DFT results

RhLa<sub>2</sub>Ge<sub>2</sub> in C2/m was studied in r²SCAN, where its abs. cross section per particle volume (small sphere in water, 400–700 nm) equals 16 μm²/μm³ and its abs. cross section per particle volume (small sphere in water, 700–1350 nm) equals 6.1 μm²/μm³.
Cr<sub>8</sub>VTa<sub>3</sub> in P3m1 was studied in r²SCAN, where its abs. cross section per particle volume (small sphere in water, 400–700 nm) equals 7.6 μm²/μm³ and its abs. cross section per particle volume (small sphere in water, 700–1350 nm) equals 3.0 μm²/μm³.
Within r²SCAN+rVV10, NiKAs in C2/m is found to have an abs. cross section per particle volume (small sphere in water, 400–700 nm) of 24 μm²/μm³ and an abs. cross section per particle volume (small sphere in water, 700–1350 nm) of 6.2 μm²/μm³.
Co<sub>3</sub>LaSi<sub>7</sub> in R-3c was studied in r²SCAN, where its abs. cross section per particle volume (small sphere in water, 400–700 nm) equals 7.4 μm²/μm³ and its abs. cross section per particle volume (small sphere in water, 700–1350 nm) equals 2.9 μm²/μm³.
Within r²SCAN, Zn<sub>2</sub>Pd<sub>2</sub>Ca<sub>3</sub>As<sub>4</sub> in P-3m1 is found to have an abs. cross section per particle volume (small sphere in water, 400–700 nm) of 11 μm²/μm³ and an abs. cross section per particle volume (small sphere in water, 700–1350 nm) of 10 μm²/μm³.
Within r²SCAN, Sn<sub>4</sub>Pd<sub>15</sub>Y in P4/mmm is found to have an abs. cross section per particle volume (small sphere in water, 400–700 nm) of 14 μm²/μm³ and an abs. cross section per particle volume (small sphere in water, 700–1350 nm) of 3.0 μm²/μm³.
Within r²SCAN, Sc3InO in Imma is found to have an abs. cross section per particle volume (small sphere in water, 400–700 nm) of 19 μm²/μm³ and an abs. cross section per particle volume (small sphere in water, 700–1350 nm) of 6.0 μm²/μm³.
Within r²SCAN, Sn<sub>2</sub>GaMg<sub>6</sub> in Immm is found to have an abs. cross section per particle volume (small sphere in water, 400–700 nm) of 4.1 μm²/μm³ and an abs. cross section per particle volume (small sphere in water, 700–1350 nm) of 7.5 μm²/μm³.